| crystal | system | theory | remark | pre-reaction complex (PRC) formation energy from the free gas molecule and the empty glass host [eV] |
|---|---|---|---|---|
| organosilica glass (SiCOH) with Si:CH3 = 3:2 (model composition Si27C18O45H54) | reaction Si-CH3 + H2S → Si-SH + CH4 of one molecule with one Si-CH3 bond, for one 1.84 Å Si–C bond selected for low product energy, attacked Si coordinated by 3 O and 1 C, leaving C by 3 H and 1 Si, at 110°, 111° and 111° to the breaking bond | PBE0-D3(BJ) on r2SCAN+rVV10 geometries | not checked against measurements; the glass is a bond-switching model | -0.40 |